Simulation summary

## TaRhGa (space group P-6m2)
r2SCAN results
dNN(Rh–Ga): 2.49 Å
first-neighbor distance r(Ta–Ta): 2.82 Å

## Sr2NiZn2 (space group C2/m)
r2SCAN results
dNN(Ni–Zn): 2.41 Å
dNN(Sr–Zn): 3.13 Å